DFT results

## LiF (lithium fluoride) (R3m)
DD-r²SCANH results
calculated band gap: 15.66 eV
experimental value: LiF (Fm-3m): band gap 13.6 eV (direct, at zone centre)

## Au₂Cs₄O (I4̄2m)
DD-RSH-CAM with spin-orbit coupling results
calculated band gap: 1.87 eV

## KLiMoO₄ (potassium lithium molybdate) (P6₃)
DFT (r2SCAN) results
calculated band gap: 4.92 eV

## CaLiH₃ (R3̄c)
hybrid DFT (HSE06) results
calculated band gap: 3.52 eV

## Zn₃SiAs₂Te₂ (P4̄m2)
hybrid DFT (HSE06) results
calculated band gap: 0.75 eV

## InGa3BiSb3 (R3m)
hybrid DFT (HSE06) results
calculated band gap: 0.00 eV

## ordered PtTe₁.₅Se₀.₅ (P3̄m1)
hybrid DFT (HSE06) results
calculated band gap: 0.00 eV

## TaAcO₄ (Cmc2₁)
hybrid DFT (HSE06) results
calculated band gap: 4.81 eV